[rev-vdW-DF2] cyclo[CCH2CHCHCHCHCH2CH] on the Al/Cu-terminated θ-CuAl2(101) surface (remark: the surface itself rearranges): minimum adsorbate–surface C–Al distance = 2.04 Å, minimum adsorbate–surface C–Cu distance = 2.11 Å, largest C-C bond length inside the adsorbate = 1.54 Å